Simulation summary

bare Ru(0001), HfCl4 adsorbed on a full inhibitor layer of 1,3-dimethylimidazol-2-ylidene (bound by IMe → C5H7N2* + ½ H2; 3.8 per nm²), 1.57 nm² cell
functional: rev-vdW-DF2//r²SCAN+rVV10
remark: not checked against measurements
ΔE_ads for the molecularly adsorbed state (negative = stable): -0.46 eV

gaseous IrMe, name: methyliridium
functional: ωB97M-V//ωB97X-D3(BJ)
Ir 6s character of the orbital vacated on vertical ionization: 58 %
Ir 5d character of the orbital vacated on vertical ionization: 34 %
C 2p character of the orbital vacated on vertical ionization: 8 %
root-mean-square (RMS) radius of the orbital from which the electron is removed in vertical ionization: 1.6 Å